Relaxed structures from a DFT study of the step Ru(EtCp)2 → C14H17Ru* + H* (Ru(EtCp)2 dissociates at a C-H bond of an ethyl's CH3) on bare Ir(111)

They can include metastable forms, forms that only their symmetry keeps from distorting, and reference structures, such as a clean host or a free molecule. Many lattices were held, and may come from another functional. Learned potentials proposed many of the starting structures, and made any amorphous part.

A slab (14 C, 18 H, 64 Ir and 1 Ru atoms), relaxed in r2SCAN+rVV10 with the first 32 atoms held:
97
Lattice="10.8437 0 0 -5.4218 9.3909 0 0 0 24" pbc="T T F"
Ir 0 1.565 4.75
Ir 2.711 1.565 4.75
Ir 5.422 1.565 4.75
Ir 8.133 1.565 4.75
Ir -1.355 3.913 4.75
Ir 1.355 3.913 4.75
Ir 4.066 3.913 4.75
Ir 6.777 3.913 4.75
Ir -2.711 6.261 4.75
Ir 0 6.261 4.75
Ir 2.711 6.261 4.75
Ir 5.422 6.261 4.75
Ir -4.066 8.608 4.75
Ir -1.355 8.608 4.75
Ir 1.355 8.608 4.75
Ir 4.066 8.608 4.75
Ir 1.355 0.783 6.963
Ir 4.066 0.783 6.963
Ir 6.777 0.783 6.963
Ir 9.488 0.783 6.963
Ir 0 3.13 6.963
Ir 2.711 3.13 6.963
Ir 5.422 3.13 6.963
Ir 8.133 3.13 6.963
Ir -1.356 5.478 6.963
Ir 1.355 5.478 6.963
Ir 4.066 5.478 6.963
Ir 6.777 5.478 6.963
Ir -2.711 7.826 6.963
Ir 0 7.826 6.963
Ir 2.711 7.826 6.963
Ir 5.422 7.826 6.963
Ir 5.423 0.003 9.145
Ir -1.34 2.347 9.148
Ir 6.778 2.348 9.147
Ir -2.705 4.689 9.149
Ir -1.351 7.037 9.147
Ir 1.366 7.033 9.148
Ir 2.718 9.388 9.147
Ir 0.011 0.004 9.152
Ir 2.717 0.007 9.166
Ir 1.377 2.35 9.211
Ir 4.057 2.349 9.177
Ir 0.017 4.682 9.171
Ir 2.706 4.682 9.184
Ir 5.416 4.688 9.161
Ir 4.07 7.034 9.157
Ir 6.775 7.04 9.151
Ir -0.031 1.562 11.337
Ir 5.446 1.56 11.332
Ir 8.131 1.564 11.33
Ir -1.376 3.909 11.331
Ir 6.793 3.906 11.34
Ir -2.709 6.259 11.334
Ir -0.014 6.283 11.321
Ir -4.085 8.593 11.322
Ir -1.332 8.587 11.317
Ir 1.36 8.613 11.33
Ir 4.066 8.627 11.342
Ir 4.086 3.887 11.364
Ir 2.685 6.299 11.353
Ir 5.456 6.272 11.368
Ir 2.703 1.546 11.455
Ir 1.327 3.936 11.482
H 4.075 5.505 12.363
H 3.612 1.284 13.324
C 1.126 4.274 13.574
C 2.53 1.188 13.673
H 1.108 5.36 13.727
H -3.092 8.319 13.774
H 0.145 3.889 13.878
H 3.211 3.9 14.068
H 0.907 9.382 14.08
H 6.315 1.741 14.195
C -3.34 9.288 14.19
H 8.623 0.867 14.39
C 2.212 3.667 14.46
C 2.043 2.2 14.597
C 6.495 0.825 14.776
C 1.26 0.137 15.321
C 7.948 0.806 15.251
H 2.145 4.12 15.461
C 1.238 1.542 15.569
Ru 3.316 0.828 15.703
H 2.75 9.273 15.794
C 5.515 0.737 15.895
H 8.159 1.652 15.913
H -4.673 8.771 15.898
H -0.301 7.932 16.033
H 0.707 2.036 16.372
C -0.484 8.927 16.416
H 5.247 2.873 16.512
C 4.998 1.832 16.664
C -1.347 9.274 17.5
C 4.117 1.307 17.658
H -1.926 8.586 18.1
H 3.576 1.879 18.398

A slab (14 C, 18 H, 64 Ir and 1 Ru atoms), relaxed in rev-vdW-DF2 with the first 32 atoms held:
97
Lattice="10.8437 0 0 -5.4218 9.3909 0 0 0 24" pbc="T T F"
Ir 0 1.565 4.75
Ir 2.711 1.565 4.75
Ir 5.422 1.565 4.75
Ir 8.133 1.565 4.75
Ir -1.355 3.913 4.75
Ir 1.355 3.913 4.75
Ir 4.066 3.913 4.75
Ir 6.777 3.913 4.75
Ir -2.711 6.261 4.75
Ir 0 6.261 4.75
Ir 2.711 6.261 4.75
Ir 5.422 6.261 4.75
Ir -4.066 8.608 4.75
Ir -1.355 8.608 4.75
Ir 1.355 8.608 4.75
Ir 4.066 8.608 4.75
Ir 1.355 0.783 6.963
Ir 4.066 0.783 6.963
Ir 6.777 0.783 6.963
Ir 9.488 0.783 6.963
Ir 0 3.13 6.963
Ir 2.711 3.13 6.963
Ir 5.422 3.13 6.963
Ir 8.133 3.13 6.963
Ir -1.356 5.478 6.963
Ir 1.355 5.478 6.963
Ir 4.066 5.478 6.963
Ir 6.777 5.478 6.963
Ir -2.711 7.826 6.963
Ir 0 7.826 6.963
Ir 2.711 7.826 6.963
Ir 5.422 7.826 6.963
Ir 0.01 0.003 9.167
Ir 2.716 0.007 9.181
Ir 5.423 0.003 9.161
Ir -1.343 2.347 9.164
Ir 4.057 2.349 9.193
Ir 6.777 2.348 9.162
Ir 1.375 2.35 9.226
Ir -2.706 4.69 9.165
Ir 0.017 4.683 9.187
Ir 2.705 4.683 9.2
Ir 5.417 4.689 9.176
Ir -1.352 7.037 9.162
Ir 1.365 7.034 9.164
Ir 4.069 7.035 9.174
Ir 6.775 7.04 9.167
Ir 2.717 9.389 9.163
Ir -1.335 8.589 11.345
Ir -0.03 1.563 11.367
Ir 5.443 1.559 11.362
Ir 8.13 1.565 11.36
Ir -1.376 3.909 11.36
Ir 4.082 3.887 11.391
Ir 6.79 3.906 11.371
Ir -2.71 6.26 11.364
Ir -0.013 6.282 11.35
Ir 2.685 6.297 11.382
Ir 5.454 6.273 11.396
Ir -4.085 8.595 11.351
Ir 1.359 8.615 11.361
Ir 4.065 8.627 11.372
Ir 2.701 1.547 11.483
Ir 1.328 3.934 11.515
H 4.068 5.517 12.422
H 3.658 1.275 13.389
C 1.133 4.271 13.618
C 2.564 1.182 13.717
H 1.107 5.365 13.768
H -3.054 8.3 13.819
H 0.146 3.876 13.922
H 3.232 3.908 14.105
C -3.311 9.276 14.234
H 0.96 9.376 14.166
H 6.365 1.747 14.29
H 8.681 0.865 14.519
C 2.228 3.668 14.503
C 2.066 2.197 14.644
C 6.536 0.823 14.874
C 1.276 0.124 15.361
C 7.987 0.802 15.376
H 2.161 4.129 15.51
C 1.249 1.534 15.611
Ru 3.332 0.82 15.764
H -4.669 8.751 15.936
H 2.782 9.261 15.925
C 5.536 0.729 15.981
H 8.189 1.653 16.047
H -0.281 7.91 16.108
H 0.702 2.03 16.413
C -0.473 8.913 16.492
H 5.261 2.876 16.606
C 5.006 1.826 16.75
C -1.352 9.257 17.572
C 4.11 1.295 17.735
H -1.939 8.561 18.168
H 3.559 1.869 18.479

A slab (14 C, 18 H, 64 Ir and 1 Ru atoms), relaxed in PBEsol with the first 32 atoms held:
97
Lattice="10.8437 0 0 -5.4218 9.3909 0 0 0 24" pbc="T T F"
Ir 0 1.565 4.75
Ir 2.711 1.565 4.75
Ir 5.422 1.565 4.75
Ir 8.133 1.565 4.75
Ir -1.355 3.913 4.75
Ir 1.355 3.913 4.75
Ir 4.066 3.913 4.75
Ir 6.777 3.913 4.75
Ir -2.711 6.261 4.75
Ir 0 6.261 4.75
Ir 2.711 6.261 4.75
Ir 5.422 6.261 4.75
Ir -4.066 8.608 4.75
Ir -1.355 8.608 4.75
Ir 1.355 8.608 4.75
Ir 4.066 8.608 4.75
Ir 1.355 0.783 6.963
Ir 4.066 0.783 6.963
Ir 6.777 0.783 6.963
Ir 9.488 0.783 6.963
Ir 0 3.13 6.963
Ir 2.711 3.13 6.963
Ir 5.422 3.13 6.963
Ir 8.133 3.13 6.963
Ir -1.356 5.478 6.963
Ir 1.355 5.478 6.963
Ir 4.066 5.478 6.963
Ir 6.777 5.478 6.963
Ir -2.711 7.826 6.963
Ir 0 7.826 6.963
Ir 2.711 7.826 6.963
Ir 5.422 7.826 6.963
Ir 0.011 0.003 9.139
Ir 5.423 0.004 9.134
Ir -1.342 2.347 9.135
Ir 6.776 2.347 9.134
Ir -2.706 4.69 9.135
Ir 5.416 4.688 9.147
Ir -1.352 7.038 9.133
Ir 1.365 7.036 9.134
Ir 4.069 7.035 9.143
Ir 6.775 7.042 9.137
Ir 2.717 9.389 9.134
Ir 2.716 0.009 9.155
Ir 1.378 2.349 9.197
Ir 4.056 2.347 9.164
Ir 0.017 4.683 9.158
Ir 2.705 4.682 9.171
Ir -0.033 1.561 11.309
Ir 5.446 1.56 11.31
Ir 8.13 1.565 11.304
Ir -1.378 3.909 11.304
Ir 4.086 3.89 11.339
Ir 6.793 3.906 11.313
Ir -2.71 6.259 11.307
Ir -0.013 6.284 11.296
Ir 2.687 6.299 11.326
Ir 5.454 6.272 11.337
Ir -4.085 8.593 11.303
Ir -1.333 8.587 11.295
Ir 1.36 8.613 11.306
Ir 4.066 8.627 11.313
Ir 2.703 1.546 11.438
Ir 1.326 3.938 11.436
H 4.069 5.508 12.342
H 3.61 1.287 13.263
C 1.121 4.285 13.517
C 2.502 1.207 13.626
H 1.091 5.382 13.659
H -3.134 8.332 13.721
H 0.132 3.894 13.82
H 3.213 3.919 13.989
H 0.939 9.378 14.075
H 6.343 1.745 14.186
C -3.37 9.311 14.154
C 2.21 3.691 14.403
H 8.647 0.862 14.47
C 2.042 2.228 14.56
C 6.503 0.827 14.786
C 1.255 0.166 15.307
C 7.935 0.81 15.314
H 2.157 4.165 15.405
C 1.251 1.575 15.555
Ru 3.296 0.845 15.651
C 5.485 0.742 15.868
H -4.679 8.798 15.9
H 2.72 9.275 15.878
H 8.128 1.667 15.981
H -0.346 7.927 15.992
H 0.733 2.08 16.373
C -0.536 8.931 16.374
H 5.22 2.89 16.491
C 4.957 1.84 16.632
C -1.418 9.28 17.446
C 4.051 1.316 17.61
H -2.017 8.587 18.039
H 3.496 1.895 18.349
